SevenNet-0 (machine-learned potential) predicts that ordered In0.5Al0.5Hf0.5Zr1.5N (space group P3m1, no. 156) has a lowest optical phonon frequency at Γ (imaginary shown as negative) of 45.36 cm-1.
PET-OMat-S (machine-learned potential) gives MnNiAgGe (space group F-43m, no. 216) a lowest optical phonon frequency at Γ (imaginary shown as negative) of 103.3 cm-1.
PET-OMAD-S (machine-learned potential) gives Cu3PAs (space group P-6m2, no. 187) a lowest optical phonon frequency at Γ (imaginary shown as negative) of -119.3 cm-1.
MACE-MPA-0 (machine-learned potential) gives beta-NiZn (space group Pm-3m) (-1.2% uniaxial strain along [001]) a lowest optical phonon frequency at Γ (imaginary shown as negative) of 211.8 cm-1.
DFT-PBE predicts that w-boron arsenide has a lowest optical phonon frequency at Γ (imaginary shown as negative) of 132.8 cm-1 and a mean clamped-ion dielectric constant of 9.682.
DFT-PBE predicts that Ba2ZrPbO6 (space group Fm-3m) (at 5 GPa) (remark: doubtful) has a lowest optical phonon frequency at Γ (imaginary shown as negative) of -108.9 cm-1.
DFT-PBEsol gives w-BN (space group P63mc) (+1% biaxial strain in the (10-10) plane) a lowest optical phonon frequency at Γ (imaginary shown as negative) of 465.7 cm-1.
When unstrained CdCl2 (R-3m) is measured, the refractive index is 1.714 (at 589 nm, least principal value). PBE+D3(BJ) predicts that cadmium chloride (CdCl2) (space group R-3m, no. 166) (uniaxial strain ∥ [11-20]: +2%, transverse dimensions constant) has a lowest optical phonon frequency at Γ (imaginary shown as negative) of 122.8 cm-1, a mean clamped-ion dielectric constant of 3.434 and a long-wavelength index of refraction (isotropic average) of 1.853.
PET-OMat-S (machine-learned potential) predicts that Ta3MoO6 (space group R3, no. 146) has a lowest optical phonon frequency at Γ (imaginary shown as negative) of 123.1 cm-1.
vdW-DF gives ZrTe2 (space group P-3m1) a lowest optical phonon frequency at Γ (imaginary shown as negative) of 92.56 cm-1.
PET-MAD-S 1.6 (machine-learned potential) gives Ti2Al3C4 (space group P6_3/mmc, no. 194) a lowest optical phonon frequency at Γ (imaginary shown as negative) of 65.36 cm-1.
In the lab, unstrained ZnF2 (rutile, P42/mnm) shows a refractive index of 1.497 (single crystal). DFT-PBE gives rutile ZnF2 (space group P42/mnm) (-3% uniaxial strain along [001]) a lowest optical phonon frequency at Γ (imaginary shown as negative) of 64.20 cm-1, a mean clamped-ion dielectric constant of 2.530, a long-wavelength index of refraction (isotropic average) of 1.591 and a birefringence Δn (ne − no) of 0.027.
SevenNet-0 (machine-learned potential) predicts that GeZrTiO6 (space group P3m1, no. 156) has a lowest optical phonon frequency at Γ (imaginary shown as negative) of -104.1 cm-1.
PET-OMAD-S (machine-learned potential) predicts that SrSnBi2 (space group I4/mmm, no. 139) has a lowest optical phonon frequency at Γ (imaginary shown as negative) of 15.24 cm-1.
non-SCC DFTB (tight binding) gives high quartz (silica) ((0001) biaxial strain, ε = -0.8%) a lowest optical phonon frequency at Γ (imaginary shown as negative) of -60.67 cm-1.
PET-OMat-S (machine-learned potential) gives WSnS4 (space group Cmmm) (remark: doubtful: it relaxed to a cell whose proportions differ from the given one's by over 8%) a lowest optical phonon frequency at Γ (imaginary shown as negative) of -69.44 cm-1.
PET-OMat-S (machine-learned potential) gives Ba2CeCrS6 (space group P4/mmm, no. 123) a lowest optical phonon frequency at Γ (imaginary shown as negative) of -234.2 cm-1.
GFN1-xTB (tight binding) predicts that InGa2As3 (space group I-4m2) (+1.2% biaxial strain in the (001) plane) has a lowest optical phonon frequency at Γ (imaginary shown as negative) of 37.09 cm-1.
MACE-MPA-0 (machine-learned potential) gives YAlO3 (space group R3m) a lowest optical phonon frequency at Γ (imaginary shown as negative) of 36.75 cm-1.
PBE+D3(BJ) gives ordered InSe0.5S0.5 (space group R3m, no. 160) ((0001) biaxial strain, ε = +0.75%) a lowest optical phonon frequency at Γ (imaginary shown as negative) of 41.55 cm-1.
MACE-MPA-0 (machine-learned potential) gives LaIn2BO6 (space group R32, no. 155) a lowest optical phonon frequency at Γ (imaginary shown as negative) of -75.84 cm-1.
DFT-PBE predicts that antiperovskite Ca3SnO (space group Pm-3m) (-0.75% biaxial strain in the (001) plane) has a lowest optical phonon frequency at Γ (imaginary shown as negative) of 111.7 cm-1.
PET-OMat-S (machine-learned potential) predicts that Cs2YAsSe (space group P-6m2) (remark: doubtful: it relaxed to a cell whose proportions differ from the given one's by over 8%) has a lowest optical phonon frequency at Γ (imaginary shown as negative) of 11.78 cm-1.
PET-OMat-S+D3(BJ) (machine-learned potential) predicts that ZrSiC2 (space group P3m1, no. 156) has a lowest optical phonon frequency at Γ (imaginary shown as negative) of -28.58 cm-1.